Computed values

1. amorphous Si$_{21.3}$K$_{12.8}$Zn$_{8.5}$O$_{57.4}$: r2SCAN with HSE06's shift (remark: a learned potential made the glass) computed Tauc gap 4.42 eV, refractive index at 633 nm 1.526
2. amorphous antimony-tellurium-sulfur (52 at.% Sb, 9 at.% Te and 39 at.% S): r2SCAN+rVV10 (remark: a learned potential made the glass) density 4.870 g/cm³, Young's modulus 23.3 GPa, mean coordination 2.60, mean bond length 2.654 Å, formation energy -0.0916 eV/atom
3. amorphous Al$_{20.6}$Si$_{11.5}$Y$_{4.9}$B$_{4.1}$O$_{41.1}$N$_{17.6}$: r2SCAN+rVV10 (remark: a learned potential made the glass) density 3.199 g/cm³, Young's modulus 138 GPa, mean coordination of the cations 4.37, mean bond length 1.858 Å, formation energy -2.55 eV/atom
4. amorphous As5Se85Te10: r2SCAN with HSE06's shift (remark: a learned potential made the glass) refractive index at 1550 nm 2.864